{"compound": "AgPbY", "space_group": "P-62m", "system": "neutral V_Y", "method": "r2SCAN", "net moment change per monovacancy (ΔM_vac) [μ_B]": 0.00}
{"compound": "N2ScW", "space_group": "P-1", "system": "neutral V_W", "method": "r2SCAN+rVV10", "net moment change per monovacancy (ΔM_vac) [μ_B]": 0.00}
{"compound": "Tm2AlTe", "space_group": "Cmcm", "system": "neutral Al vacancy", "method": "r2SCAN+rVV10", "remark": "4f moments left out", "net moment change per monovacancy (ΔM_vac) [μ_B]": 0.00}
{"compound": "PaOs", "space_group": "Cmcm", "system": "neutral Os vacancy", "method": "r2SCAN", "net moment change per monovacancy (ΔM_vac) [μ_B]": 0.00}
{"compound": "silver orthosilicate", "space_group": "P42/n", "system": "neutral V_Si", "method": "r2SCAN", "net moment change per monovacancy (ΔM_vac) [μ_B]": 0.00}
{"compound": "CuIn2LiTe4", "space_group": "I-4", "system": "neutral V_Te", "method": "r2SCAN+rVV10", "net moment change per monovacancy (ΔM_vac) [μ_B]": 0.00}
{"compound": "Ag5Ba2S6Y", "space_group": "C2/m", "system": "neutral V_S", "method": "r2SCAN+rVV10", "net moment change per monovacancy (ΔM_vac) [μ_B]": 0.00}
{"compound": "AgLa5Se8", "space_group": "I-4", "system": "neutral V_La", "method": "r2SCAN+rVV10", "net moment change per monovacancy (ΔM_vac) [μ_B]": 1}
{"compound": "Al3Pd", "space_group": "P21/m", "system": "neutral V_Pd", "method": "r2SCAN", "net moment change per monovacancy (ΔM_vac) [μ_B]": 0.00}
{"compound": "Cd2CuGaTe4", "space_group": "I-42m", "system": "neutral V_Cu", "method": "r2SCAN", "net moment change per monovacancy (ΔM_vac) [μ_B]": 0.00}
{"compound": "Ba4Pt", "space_group": "P2/m", "system": "neutral V_Pt", "method": "r2SCAN+rVV10", "net moment change per monovacancy (ΔM_vac) [μ_B]": -0.43}
{"compound": "Co3Ga4Mn", "space_group": "P4/mmm", "system": "neutral V_Mn", "method": "r2SCAN", "net moment change per monovacancy (ΔM_vac) [μ_B]": -2.52}
{"compound": "AlAsSeZn", "space_group": "R3m", "system": "neutral V_Se", "method": "r2SCANh", "net moment change per monovacancy (ΔM_vac) [μ_B]": 0.00}
{"compound": "P2SrZn2", "space_group": "P-3m1", "system": "neutral V_Sr", "method": "r2SCAN", "net moment change per monovacancy (ΔM_vac) [μ_B]": 0.00}
{"compound": "O6Sn2Ti", "space_group": "P42/mnm", "system": "neutral V_O", "method": "r2SCAN", "net moment change per monovacancy (ΔM_vac) [μ_B]": 0.00}
{"compound": "NiAs-type PtSn", "space_group": "P63/mmc", "system": "neutral V_Sn", "method": "r2SCAN", "net moment change per monovacancy (ΔM_vac) [μ_B]": 0.00}
{"compound": "Ag2InAlO4", "space_group": "P-3m1", "system": "neutral O vacancy", "method": "r2SCAN", "net moment change per monovacancy (ΔM_vac) [μ_B]": 0.00}
{"compound": "Cu2InBS4", "space_group": "I-4", "system": "neutral S vacancy", "method": "r2SCAN", "net moment change per monovacancy (ΔM_vac) [μ_B]": 0.00}
{"compound": "Na2Se2Zn", "space_group": "Ibam", "system": "neutral V_Se", "method": "HSE06", "net moment change per monovacancy (ΔM_vac) [μ_B]": 0.00}
{"compound": "La9Ni5O19", "space_group": "Pmma", "system": "neutral V_O", "method": "r2SCAN", "net moment change per monovacancy (ΔM_vac) [μ_B]": 1.86}
{"compound": "Fe4GaV3", "space_group": "R-3m", "system": "neutral Vac_Fe", "method": "r2SCAN", "net moment change per monovacancy (ΔM_vac) [μ_B]": -3.86}
{"compound": "CdCu2GeS3Se", "space_group": "Cm", "system": "neutral V_S", "method": "r2SCAN", "net moment change per monovacancy (ΔM_vac) [μ_B]": 0.00}
{"compound": "NiSi2", "space_group": "Fm-3m", "system": "neutral Ni vacancy", "method": "r2SCAN", "net moment change per monovacancy (ΔM_vac) [μ_B]": 0.00}
{"compound": "ordered Mg0.5Zn0.5O", "space_group": "P3m1", "system": "neutral V_O", "method": "HSE06", "net moment change per monovacancy (ΔM_vac) [μ_B]": 0.00}